Computed values

compound & symmetry & functional & self-trapping energy for holes [eV] & hole polaron level above the VBM [eV] \\
\hline
ilmenite-type ZnSnO3 & R-3 & DFT-r2SCAN & 0.316 & 1.16 \\
BaZn2O3 & Cmc21 & DFT-r2SCAN & 0.058 & 0.87 \\